ordered Ta₂.₅Nb₀.₅N₅ (Amm2) by PBEsol → B0 253 GPa
KGeSb (P6₃mc) by LDA (VWN) → theoretical band gap Eg 0.15 eV